Crystal; Space group; Functional; Result
Co4Ni3; P63/m; r2SCAN + spin-orbit coupling; "magnetic anisotropy constant -0.11 MJ/m³; magnetic anisotropy energy -0.0069 meV per magnetic atom; spin magnetisation 1.49 T"
BaCuMgSe3; Cmcm; DFT-r2SCAN; "plasma frequency 1.87 eV; rms Fermi velocity 2.20 ×10⁵ m/s; resistivity times mean free path 32.6 ×10⁻¹⁶ Ω m²; lowest plasma frequency 1.33 eV; highest plasma frequency 2.51 eV; resistivity times mean free path along best axis 18.4 ×10⁻¹⁶ Ω m²"
KNa7Pb2O7; P21/c; DFT-r2SCAN; "electrons per atom (filled shells, K 3p) 5.9; band centre from the valence band top (filled shells, K 3p) -13.17 eV; electrons per atom (filled shells, Pb 6s) 1.2; band centre from the valence band top (filled shells, Pb 6s) -6.87 eV; electrons per atom (filled shells, Pb 6p) 1.3; band centre from the valence band top (filled shells, Pb 6p) -2.65 eV"
ordered Ba0.5Sr0.5Al; Amm2; DFT-r2SCAN; "wavelength (dip in reflectance) 580 nm; reflectance (dip in reflectance) 39 %"